## Si6GeC5 (P31m)
AM05 results
remark: doubtful: it includes the strain energy of another functional's geometry
ΔE_mix vs. P63mc SiC and P63mc SiGe: 198.1 meV atom⁻¹